clean (100) surface of TiN, tricarbonyl(trimethylenemethane)ruthenium adsorbed on a full inhibitor layer of 1,2-ethanedithiol (bound by ethanedithiol → C2H5S2* + ½ H2; 3.4 per nm²), 1.78 nm² cell by transition-state theory on optB88-vdW//r²SCAN+rVV10 (remark: not checked against measurements; its electronic state is in doubt; the reference layer relaxed to a lower form; with estimated vibrations) => log10 of the rate constant for non-dissociative desorption in s⁻¹ at 150 °C 11.9, log10 of the rate constant for non-dissociative desorption in s⁻¹ at 250 °C 13.0
amorphous HfO2 with 6.7 OH/nm², functionalized by O-H* + WF6 → O-WF5* + HF, H2 adsorbed, 1.19 nm² cell by transition-state theory on HSE06-D3(BJ)//r²SCAN+rVV10 (remark: not checked against measurements; one patch of a glass that a learned potential made; the precursor's own reaction is doubtful) => log10 of the rate constant for non-dissociative desorption in s⁻¹ at 150 °C 12.9, log10 of the rate constant for non-dissociative desorption in s⁻¹ at 250 °C 13.0, log10 of the rate constant for non-dissociative desorption in s⁻¹ at 350 °C 13.1, log10 of the rate constant for non-dissociative desorption in s⁻¹ at 450 °C 13.1
OH-terminated amorphous SiO2 (4.1 OH nm⁻²), Co(CO)3(NO) adsorbed on a full inhibitor layer of (dimethylamino)trimethylsilane (bound by SiMe3(NMe2) + H* → SiC3H9* + C2H7N; 2.8 per nm²), less one molecule per cell,, 1.45 nm² cell by transition-state theory on rev-vdW-DF2//r²SCAN+rVV10 (remark: not checked against measurements; one patch of a glass that a learned potential made; the slab has a lower form; with estimated vibrations) => log10 of the rate constant for non-dissociative desorption in s⁻¹ at 150 °C 12.7
bare Cu(111), (benzene)(1,3-cyclohexadiene)ruthenium adsorbed on a full inhibitor layer of aniline (bound by aniline → C6H6N* + ½ H2; 5.4 per nm²), less one molecule per cell,, 1.48 nm² cell by transition-state theory on rev-vdW-DF2//r²SCAN+rVV10 (remark: not checked against measurements; with estimated vibrations) => log10 of the rate constant for non-dissociative desorption in s⁻¹ at 150 °C 12.2
NH2/NH-terminated amorphous Si3N4 (4.3 NH2/nm², 4.3 NH/nm²), MoO2Cl2 adsorbed on a full inhibitor layer of octylphosphonic acid (bound by OctPO3H2 + NH2* → PC8H18O3* + NH3; 4.3 per nm²), less one molecule per cell,, 1.16 nm² cell by transition-state theory on HSE06-D3(BJ)//r²SCAN+rVV10 (remark: not checked against measurements; one patch of a glass that a learned potential made; the reference layer relaxed to a lower form; the slab has a lower form; with estimated vibrations) => log10 of the rate constant for non-dissociative desorption in s⁻¹ at 250 °C 11.9, log10 of the rate constant for non-dissociative desorption in s⁻¹ at 400 °C 12.9
clean c-TaN(100), distorted, pentakis(dimethylamido)tantalum adsorbed on a full inhibitor layer of acetic acid (bound by AcOH → C2H3O2* + ½ H2; 5.2 per nm²), 1.54 nm² cell by transition-state theory on optB88-vdW//r²SCAN+rVV10 (remark: not checked against measurements; its electronic state is in doubt; the ideal slab's distortion is peculiar to this cell; with estimated vibrations) => log10 of the rate constant for non-dissociative desorption in s⁻¹ at 150 °C 11.9
clean W(110), bis(cyclopentadienyl)dihydridomolybdenum adsorbed on a full inhibitor layer of butanethiol (bound by BuSH → C4H9S* + ½ H2; 6.1 per nm²), less one molecule per cell,, 1.48 nm² cell by transition-state theory on rev-vdW-DF2//r²SCAN+rVV10 (remark: not checked against measurements; the reference layer relaxed to a lower form; with estimated vibrations) => log10 of the rate constant for non-dissociative desorption in s⁻¹ at 150 °C 12.9
OH-terminated amorphous Al2O3 (7.2 OH nm⁻²), MoO2Cl2 adsorbed on a full inhibitor layer of pinacolborane (bound by HBpin + H* → BC6H12O2* + H2; 2.7 per nm²), 1.11 nm² cell by transition-state theory on rev-vdW-DF2//r²SCAN+rVV10 (remark: not checked against measurements; one patch of a glass that a learned potential made; the slab has a lower form; with estimated vibrations) => log10 of the rate constant for non-dissociative desorption in s⁻¹ at 250 °C 13.0
Si0.5Ge0.5(100) with Si-OH and Ge-H on every dimer, zigzagging between the two sides of the row, MoO2Cl2 adsorbed on a full inhibitor layer of (dimethylamino)trimethylsilane (bound by SiMe3(NMe2) + H* → SiC3H9* + C2H7N; 3.3 per nm²), 1.22 nm² cell by transition-state theory on optB88-vdW//r²SCAN+rVV10 (remark: not checked against measurements; one random arrangement of the alloy; with estimated vibrations) => log10 of the rate constant for non-dissociative desorption in s⁻¹ at 250 °C 12.6
clean Ru(0001), bis(cyclopentadienyl)dimethylhafnium adsorbed on a full inhibitor layer of butanethiol (bound by BuSH → C4H9S* + ½ H2; 5.7 per nm²), 1.57 nm² cell by transition-state theory on r²SCAN+rVV10 (remark: not checked against measurements; with estimated vibrations) => log10 of the rate constant for non-dissociative desorption in s⁻¹ at 150 °C 12.5
wurtzite CoO(0001) with 5.7 bridging OH per nm² (a model of cobalt's native oxide), carrying the product of O-H* + RuCpEt(CO)2 → O-RuEt(CO)2* + CpH, H2 adsorbed, 1.40 nm² cell by transition-state theory on optB88-vdW//r²SCAN+rVV10 (remark: not checked against measurements; this method nearly closes the oxide's gap) => log10 of the rate constant for non-dissociative desorption in s⁻¹ at 350 °C 13.1, log10 of the rate constant for non-dissociative desorption in s⁻¹ at 450 °C 13.0
amorphous TiO2 with 4.1 OH/nm² after O-H* + Ru(cymene)(chd) → O-Ru(cymene)(chd·H)*, H2 adsorbed, 1.46 nm² cell by transition-state theory on HSE06-D3(BJ)//r²SCAN+rVV10 (remark: not checked against measurements; one patch of a glass that a learned potential made) => log10 of the rate constant for non-dissociative desorption in s⁻¹ at 150 °C 12.8, log10 of the rate constant for non-dissociative desorption in s⁻¹ at 250 °C 12.9, log10 of the rate constant for non-dissociative desorption in s⁻¹ at 350 °C 12.9, log10 of the rate constant for non-dissociative desorption in s⁻¹ at 450 °C 12.9
AlN(0001), with NH2 on three in four of the top Al atoms and NH3 on the rest, carrying the product of N-H* + Ru(acac)2(CO)2 → N-Ru(acac)(CO)2* + Hacac, H2 adsorbed, 1.00 nm² cell by transition-state theory on ωB97M-V//r²SCAN+rVV10 (remark: not checked against measurements; the polar slab has an unscreened field; the precursor's own reaction is doubtful) => log10 of the rate constant for non-dissociative desorption in s⁻¹ at 150 °C 12.9, log10 of the rate constant for non-dissociative desorption in s⁻¹ at 250 °C 13.0, log10 of the rate constant for non-dissociative desorption in s⁻¹ at 350 °C 13.0, log10 of the rate constant for non-dissociative desorption in s⁻¹ at 450 °C 13.0
amorphous WO3 with 4.1 OH per nm² (a model of tungsten's native oxide), carrying the product of O-H* + Ru(acac)3 → O-Ru(acac)2* + Hacac, H2 adsorbed, 1.46 nm² cell by transition-state theory on HSE06-D3(BJ)//r²SCAN+rVV10 (remark: not checked against measurements; one patch of a glass that a learned potential made; the precursor's own reaction is doubtful) => log10 of the rate constant for non-dissociative desorption in s⁻¹ at 450 °C 13.1
clean Pt(111), H2O adsorbed on a full inhibitor layer of butylphosphonic acid (bound by BuPO3H2 → PC4H10O3* + ½ H2; 4.8 per nm²), 1.67 nm² cell by transition-state theory on optB88-vdW//r²SCAN+rVV10 (remark: r2SCAN+rVV10 missed its lab check on layers' densities and losses) => log10 of the rate constant for non-dissociative desorption in s⁻¹ at 150 °C 12.5
Cu2O(100) with 5.6 bridging OH per nm² (a model of copper's native oxide), carrying the product of O-H* + MoF6 → O-MoF5* + HF, H2 adsorbed, 1.43 nm² cell by transition-state theory on HSE06-D3(BJ)//r²SCAN+rVV10 (remark: not checked against measurements; its electronic state is in doubt; the precursor's own reaction is doubtful) => log10 of the rate constant for non-dissociative desorption in s⁻¹ at 150 °C 12.6, log10 of the rate constant for non-dissociative desorption in s⁻¹ at 250 °C 12.6, log10 of the rate constant for non-dissociative desorption in s⁻¹ at 350 °C 12.6, log10 of the rate constant for non-dissociative desorption in s⁻¹ at 450 °C 12.5
a-MoO3:OH (4.1 nm⁻², Mo native-oxide model) after MoO2Br2 chemisorption, O-H* + MoO2Br2 → O-MoO2Br* + HBr, H2 adsorbed, 1.46 nm² cell by transition-state theory on rev-vdW-DF2//r²SCAN+rVV10 (remark: not checked against measurements; one patch of a glass that a learned potential made; the precursor's own reaction is doubtful) => log10 of the rate constant for non-dissociative desorption in s⁻¹ at 150 °C 12.3, log10 of the rate constant for non-dissociative desorption in s⁻¹ at 250 °C 12.3, log10 of the rate constant for non-dissociative desorption in s⁻¹ at 350 °C 12.3, log10 of the rate constant for non-dissociative desorption in s⁻¹ at 450 °C 12.2
clean Ir(111), MoO2Cl2 adsorbed on a full inhibitor layer of (dimethylamino)trimethylsilane (bound by SiMe3(NMe2) → SiC5H14N* + ½ H2; 1.9 per nm²), 1.59 nm² cell by transition-state theory on rev-vdW-DF2//r²SCAN+rVV10 (remark: not checked against measurements; with estimated vibrations) => log10 of the rate constant for non-dissociative desorption in s⁻¹ at 250 °C 12.9